First-principles data

Ir2Cu3 in R-3m, (10-11) surface, 6.9 Å film / MACE-MPA-0 (machine-learned potential) / surface energy per unit area 1.96 J/m2